LAK gives digenite (Cu9S5) (r2SCAN-relaxed structure) a (ρ₀λ)_a, constant mean free path of 23.8 ×10⁻¹⁶ Ω m², a ρ₀λ product along c (constant mean free path approximation) of 71.8 ×10⁻¹⁶ Ω m² and a ρλ product (constant mean free path, from the direction-averaged conductivity) of 30.6 ×10⁻¹⁶ Ω m². DFT (PBEsol) predicts that Cs2Cu5Se4 (cesium copper selenide) in No. 63 (structure optimized with r2SCAN, axes chosen so that b > c > a) has a (ρ₀λ)_a, constant mean free path of 19.3 ×10⁻¹⁶ Ω m², a b-axis ρ₀λ figure of merit in the constant-mean-free-path approximation of 478 ×10⁻¹⁶ Ω m², a ρ₀λ product along c (constant mean free path approximation) of 146 ×10⁻¹⁶ Ω m² and a ρλ product (constant mean free path, from the direction-averaged conductivity) of 49.4 ×10⁻¹⁶ Ω m². LAK gives LaMg4Cu in P-62m (r2SCAN structure) a (ρ₀λ)_a, constant mean free path of 35.3 ×10⁻¹⁶ Ω m², a ρ₀λ product along c (constant mean free path approximation) of 9.76 ×10⁻¹⁶ Ω m² and a ρλ product (constant mean free path, from the direction-averaged conductivity) of 18.9 ×10⁻¹⁶ Ω m². r²SCAN + SOC gives ScPd2Ga intermetallic in No. 225 (r2SCAN-relaxed structure) (remark: the lattice has imaginary phonons at 295 K in one or more functionals) a ρ₀λ product (constant mean free path approximation) of 9.62 ×10⁻¹⁶ Ω m². r2SCAN meta-GGA gives LiIrGa2 intermetallic in No. 225 (remark: not checked against measurements) a ρ₀λ product (constant mean free path approximation) of 8.28 ×10⁻¹⁶ Ω m². r²SCAN + SOC gives Hf3Ni2Si3 (hafnium nickel silicide) in No. 63 (r2SCAN-optimized geometry with lattice parameters a < b < c) a (ρ₀λ)_a, constant mean free path of 27.3 ×10⁻¹⁶ Ω m², a b-axis ρ₀λ figure of merit in the constant-mean-free-path approximation of 15.6 ×10⁻¹⁶ Ω m², a ρ₀λ product along c (constant mean free path approximation) of 17.1 ×10⁻¹⁶ Ω m² and a ρλ product (constant mean free path, from the direction-averaged conductivity) of 18.8 ×10⁻¹⁶ Ω m². r²SCAN + SOC gives Sr2Pt2In intermetallic in No. 15 (relaxed using the r2SCAN functional, b the shortest axis and a the longest) a ρλ product (constant mean free path, from the direction-averaged conductivity) of 45.6 ×10⁻¹⁶ Ω m².